DFT results

At the r²SCAN+rVV10 with HSE06 band edges level, cubic BN(110)/cubic GaP(110) shows a valence offset (film less substrate) of -1.63 eV and a conduction offset (film less substrate) of 1.95 eV.
At the r²SCAN+rVV10 with HSE06 band edges level, cubic KHgF3(110)/tetragonal CuInS2(110) shows a valence offset (film less substrate) of -1.47 eV and a conduction offset (film less substrate) of -0.489 eV.
At the r²SCAN+rVV10 with HSE06 band edges level, cubic BP(110)/monoclinic La2SiO5(010) shows a valence offset (film less substrate) of 2.03 eV and a conduction offset (film less substrate) of -2.26 eV.
At the r²SCAN+rVV10 with HSE06 band edges level, hexagonal LaSeF(10-14)/cubic BaSnO3(100), coincidence cell 2 shows a valence offset (film less substrate) of 2.26 eV and a conduction offset (film less substrate) of 2.13 eV.
According to r²SCAN+rVV10 with HSE06 band edges, tetragonal Bi2OS2(001)/orthorhombic PtF4(010) has a valence offset (film less substrate) of 2.13 eV and a conduction offset (film less substrate) of -0.229 eV.
According to r²SCAN+rVV10 with HSE06 band edges, monoclinic BiVO4(010)/tetragonal BaO2(001) has a valence offset (film less substrate) of -1.74 eV and a conduction offset (film less substrate) of -2.45 eV.
According to r²SCAN+rVV10 with HSE06 band edges, I-42m Cu2ZnGeS4(110) on P42/nmc ZrO2(100), fit 3 has a valence offset (film less substrate) of 2.05 eV and a conduction offset (film less substrate) of -1.98 eV.
According to r²SCAN+rVV10 with HSE06 band edges, I4/mmm Na2HgO2(001) on Fm-3m MgS(100), fit 2 has a valence offset (film less substrate) of 0.146 eV and a conduction offset (film less substrate) of -0.897 eV.
According to r²SCAN+rVV10 with HSE06 band edges, rhombohedral RbTmS2(10-14)/hexagonal AlN(11-20) (remark: 4f levels left out) has a valence offset (film less substrate) of 0.579 eV and a conduction offset (film less substrate) of -1.88 eV.
At the r²SCAN+rVV10 with HSE06 band edges level, rhombohedral CaCO3(10-14)/rhombohedral KNdS2(10-11) (remark: 4f levels left out) shows a valence offset (film less substrate) of -2.35 eV and a conduction offset (film less substrate) of 1.71 eV.
According to r²SCAN+rVV10 with HSE06 band edges, orthorhombic GeSe(001)/cubic Pr2O3(100) (remark: 4f levels left out) has a valence offset (film less substrate) of 3.38 eV and a conduction offset (film less substrate) of -0.330 eV.
According to r²SCAN+rVV10 with HSE06 band edges, rhombohedral Ga2O3(01-12)/rhombohedral MgTiO3(01-12), coincidence cell 2 has a valence offset (film less substrate) of 0.210 eV and a conduction offset (film less substrate) of -0.422 eV.
At the r²SCAN+rVV10 with HSE06 band edges level, trigonal CaI2(0001)/hexagonal MoSe2(0001) shows a valence offset (film less substrate) of -1.45 eV and a conduction offset (film less substrate) of 1.43 eV.
According to r²SCAN+rVV10 with HSE06 band edges, rhombohedral YOF(0001)/rhombohedral NaLuS2(0001) has a valence offset (film less substrate) of -2.55 eV and a conduction offset (film less substrate) of 0.857 eV.
According to r²SCAN+rVV10 with HSE06 band edges, tetragonal LaCuOS(001)/tetragonal BaZrN2(001), coincidence cell 2 has a valence offset (film less substrate) of -0.235 eV and a conduction offset (film less substrate) of 0.638 eV.
At the r²SCAN+rVV10 with HSE06 band edges level, tetragonal CuAlS2(110)/rhombohedral CaGa2As2(10-14) shows a valence offset (film less substrate) of -1.83 eV and a conduction offset (film less substrate) of 0.906 eV.
At the r²SCAN+rVV10 with HSE06 band edges level, P63/mmc BN(0001) on P63/mmc MoTe2(0001) shows a valence offset (film less substrate) of -2.27 eV and a conduction offset (film less substrate) of 2.04 eV.
At the r²SCAN+rVV10 with HSE06 band edges level, tetragonal HfGeO4(112)/tetragonal InGaSb2(100) [zincblende (110)] shows a valence offset (film less substrate) of -3.38 eV and a conduction offset (film less substrate) of 2.75 eV.
According to r²SCAN+rVV10 with HSE06 band edges, P-4m2 Si3Ge(210) [diamond structure (310)] on P42/mnm MgH2(101) has a valence offset (film less substrate) of 2.73 eV and a conduction offset (film less substrate) of -1.33 eV.
At the r²SCAN+rVV10 with HSE06 band edges level, F-43m CdSe(110) on Cmcm Al2TiO5(010) shows a valence offset (film less substrate) of 2.46 eV and a conduction offset (film less substrate) of -0.869 eV.
According to r²SCAN+rVV10 with HSE06 band edges, orthorhombic BaCl2(001)/cubic Si(100), coincidence cell 2 has a valence offset (film less substrate) of -3.35 eV and a conduction offset (film less substrate) of 1.78 eV.
According to r²SCAN+rVV10 with HSE06 band edges, cubic Mg2Sn(111)/hexagonal WSe2(0001) has a valence offset (film less substrate) of 1.21 eV and a conduction offset (film less substrate) of -0.168 eV.
According to r²SCAN+rVV10 with HSE06 band edges, F-43m ZnS(100) on P-43m Cu3NbS4(100), fit 2 has a valence offset (film less substrate) of 0.372 eV and a conduction offset (film less substrate) of 1.20 eV.
At the r²SCAN+rVV10 with HSE06 band edges level, rhombohedral NaTlO2(10-14)/rhombohedral BaTiO3(11-20), coincidence cell 2 shows a valence offset (film less substrate) of -0.452 eV and a conduction offset (film less substrate) of -2.29 eV.